Computed values

According to r2SCAN+rVV10, the reaction Si-H + HCl → Si-Cl + H2 of one molecule with one Si-H bond in hydrogenated amorphous silicon, with 10% H (modelled as H12Si108) (at one 1.5 Å bond picked as typical, with the attacked Si bonded to H at 1.50, Si at 2.38, Si at 2.39 and Si at 2.41 Å, and the leaving H to 1 Si) (remark: this method missed its lab check on reaction energies; a learned potential made the glass; some cells of the glass have a lower form) has a reaction free energy ΔG (T = 25 °C, p = 1 bar for each gas, byproduct desorbed into the gas) of -0.20 eV, a reaction free energy ΔG (T = 400 °C, p = 1 bar for each gas, byproduct desorbed into the gas) of -0.10 eV and a reaction free energy ΔG (T = 900 °C, p = 1 bar for each gas, byproduct desorbed into the gas) of 0.00 eV. According to rev-vdW-DF2 with spin-orbit coupling, a bilayer of α-In2Se3-type In2S3 (fourfold side down) on α-In2Se3-type In2S3 (fourfold side up) in AcBbA BcCaB stacking (at +2% biaxial strain, sites lettered from the bottom, anions in capitals) (remark: not checked against measurements; a layer's own planes slip at some shifts, so it may keep its form only by symmetry) has a valence-band maximum (VBM) aligned to the vacuum above the slab (at a fraction 0.35 of the Γ→M line) of -7.222 eV, a layer 1 character of the valence-band maximum (bottom layer = 1) of 100 %, a layer 2 character of the valence-band maximum (bottom layer = 1) of 0.00 %, an E_CBM at Γ w.r.t. the vacuum above the top surface of -6.408 eV, a proportion of the conduction-band-edge state localised in layer 1 from the bottom of 46 % and a proportion of the conduction-band-edge state localised in layer 2 from the bottom of 54 %. At the r²SCAN level, vacancy-mediated migration of Fe in hafnium metal (Hf) [P6_3/mmc] (substitutional on the Hf site, paired with V_Hf) shows a local magnetic moment on Fe in the transition state of 2.84 Bohr magnetons, a V_rel (saddle point) of -15.0 Å^3 and a closest Fe-Hf contact in the saddle-point configuration of 2.60 Å. According to HSE, Al,Sc-codoped polar orthorhombic (Pca2_1) HfO2 with Al on 3.12% and Sc on 3.12% of the cation sites and compensating vacancies on 1.56% of the O sites (relaxed lattice parameters and positions (zero stress), one Hf30AlScO63 SQS, no configurational averaging) (remark: not checked against measurements) has an a of 5.243 Å, a unit-cell edge b of 5.028 Å and a cell parameter c of 5.053 Å. At the rev-vdW-DF2 on r2SCAN+rVV10 geometries level, the reaction Ge-S + HCl → Ge-Cl + H-S of one molecule with one Ge-S bond in amorphous GeS2 (at one 2.21 Å bond picked as typical, with the attacked Ge bonded to 4 S, and the leaving S to 2 Ge at an angle of 98° to the bond) (remark: not checked against measurements; a learned potential made the glass) shows a ΔE(free molecule + empty glass → pre-reaction complex) of 0.22 eV. According to GGA-PBEsol, (Zn, Ti)-codoped w-GaN with Zn on 8.33% and Ti on 8.33% of cation sites (uniform switching path through layered-hexagonal, (0001) film, ε_biax = -2%, one quasirandom Ga40Zn4Ti4N48 cell) (remark: not checked against measurements) has a polarisation switching barrier of 547.9 meV per formula unit, an E_reversed − E_initial (dopants fixed in place) of 2.0 meV per formula unit and a spontaneous polarisation along c, taken as half the switched charge of 140.1 μC/cm². According to optB86b-vdW on r2SCAN geometries, a substitutional Ir impurity at the Rh site in rhodium monosilicide (RhSi) [Pnma] (rich limits from the elemental reference phases or the onset of spontaneous vacancy formation, neglecting secondary compound phases) (remark: not checked against measurements) has a solution energy of Ir under Rh-rich conditions, relative to bulk Ir of 0.22 eV and a solution energy of Ir under Si-rich conditions, relative to bulk Ir of -1.35 eV. At the r2SCAN on HSE06 geometries level, interstitial Ni neighboring a substitutional Se dopant in elemental silicon (Si) (charge +1, spin 1/2, about Cs symmetry, nucleus: Si with 4 Si at 2.35 to 2.36 Å, 7.89 Å from the atom with the most spin, mean of 2 alike) (remark: probably depends on the cell's size; the isotropic part lacks core polarization) shows an isotropic hyperfine constant a(²⁹Si) of -11.9 MHz and an anisotropic HF interaction constant b for ²⁹Si (defined by A∥ = a + 2b) of -0.98 MHz. According to r²SCAN, an O atom (bonded to 2 In and 1 Zn; to 2 In and 2 Zn without the defect; 2.56 Å from the defect) at an O vacancy (charge +2; the missing O was bonded to 4 In and 1 Zn; nearest metals Zn at 2.3 Å, In at 2.4 Å, In at 2.4 Å, In at 2.5 Å and In at 2.8 Å) in indium zinc oxide (amorphous, 2 In per 1 Zn) (remark: such values missed their lab check; a learned potential made the glass; includes a lasting rearrangement of the glass) has a ¹⁷O quadrupole coupling C_Q (eQV_zz/h) of 5.61 MHz and an electric field gradient asymmetry parameter of 0.70. According to DD-PBE0 on HSE06 geometries, a substitutional N impurity at the O site neighboring a substitutional Mg impurity at the Hf site in monoclinic hafnium(IV) oxide (charge 0, spin 1/2, on the O site with 3 Hf at a mean 2.08 Å, about C1 symmetry, nucleus: Hf with 6 O at 2.04 to 2.27 Å and 1 N at 2.24 Å, 2.24 Å from the atom with the most spin) has a N↑ − N↓ in the atom's Voronoi cell of -0.003 electrons. At the r²SCAN level, Ga substituting for Hf near the a-HfO2/a-InGaZnO4 interface (1.7 Å into the amorphous HfO2 from interface 2, at a site bonded to 6 O, Fermi level at the VBM of amorphous InGaZnO4, against α-Ga and hcp Hf) (remark: one site in one model; not checked against measurements) shows a ΔH_f (q = +1) of 5.95 eV, a ΔH_f (q = 0) of 6.96 eV and a ΔH_f (q = -1) of 7.78 eV. According to G0W0@ωB97X-D3(BJ)//ωB97X-D3(BJ), gaseous MoO2Cl2 (name: dichlorodioxomolybdenum) (remark: not checked against measurements) has a binding energy of occupied level 7 counted down from the HOMO, degenerate levels counted once of 15.1 eV, a binding energy of occupied level 8 counted down from the HOMO, degenerate levels counted once of 15.2 eV, a binding energy of occupied level 9 counted down from the HOMO, degenerate levels counted once of 15.5 eV, a binding energy of occupied level 10 counted down from the HOMO, degenerate levels counted once of 15.8 eV, a binding energy of occupied level 11 counted down from the HOMO, degenerate levels counted once of 25.5 eV and a binding energy of occupied level 12 counted down from the HOMO, degenerate levels counted once of 29.2 eV. At the PBE0-D3(BJ)//ωB97X-D3(BJ) level, the gas-phase reaction Hf(MeCp)2(CH3)2 + cyclo[OSiH2OSiH2] → Hf(OSiH2OSiH2(cyclo[C(CH3)CHCHCHCH]))(MeCp)(CH3)2 (second reactant: a molecular model of a siloxane ring of two Si; surface modeled: silica) (remark: not checked against measurements) shows a ΔH_rxn at 298 K of -58.2 kJ/mol. At the RPBE level, Ga diffusion along the Σ7 (21-30)[0001] symmetric tilt grain boundary in hcp Ru (remark: the same calculation in r2SCAN missed its lab check) shows an activation energy for diffusion along [4-510] (including any defect formation energy) of 3.17 eV. According to optB86b-vdW on r2SCAN geometries, Os migration by the vacancy mechanism in NbN [P-6m2] (on Nb's site, paired with a vacancy of Nb) (remark: not checked against measurements) has an impurity–vacancy binding energy (positive if attractive) of 1.34 eV. According to rev-vdW-DF2 on r2SCAN+rVV10 geometries, the reaction Si-O + H2S → Si-SH + H-O of one molecule with one Si-O bond in methyl-terminated OSG (SiCOH) with Me/Si ≈ 0.33 (Si30C10O55H30 cell) (single typical site: bond length 1.62 Å, Si under attack with 4 O neighbors, departing O with 2 Si neighbors and a bond angle of 136°) (remark: the same calculation in r2SCAN+rVV10 missed its lab check on reaction energies; the glass is a bond-switching model) has a Δ_rE relative to the infinitely separated molecule and glass, negative if exoergic of 1.11 eV.